We ran DD-PBE0 on HSE06 geometries on the vacancy–As complex (VN–AsN) in gallium nitride (GaN) (charge 0, spin 1/2, about Cs symmetry, nucleus: Ga with 2 N at 1.96 to 1.97 Å, 1 As at 2.31 Å and 1 Ga at 2.61 Å, 3.15 Å from the atom with the most spin) and found that its ⁶⁹Ga quadrupolar coupling constant CQ is 13.9 MHz and its N↑ − N↓ in the atom's Voronoi cell is 0.140 electrons.
When Zn incorporated on the Ga sublattice (ZnGa) in monoclinic gallium oxide (charge +1, spin 1, on the Ga site with 4 O at a mean 1.84 Å, about Cs symmetry, nucleus: Ga with 4 O at 1.82 to 1.87 Å, 3.22 Å from the atom with the most spin, mean of 2 alike) is calculated with PBEsol on HSE06 geometries, the ⁶⁹Ga quadrupolar coupling constant CQ is 20.2 MHz and the N↑ − N↓ in the atom's Voronoi cell is -0.001 electrons.
We ran r2SCAN on HSE06 geometries on Os incorporated on the Ga sublattice (OsGa) in IGZO (InGaZnO4) (P2/m) (Ga and Zn ordered in rows, charge +2, spin 1/2, about Cs symmetry, nucleus: Ga with 4 O at 1.87 to 1.93 Å, 3.19 Å from the atom with the most spin) and found that its ⁶⁹Ga quadrupolar coupling constant CQ is 11.1 MHz and its N↑ − N↓ in the atom's Voronoi cell is -0.001 electrons.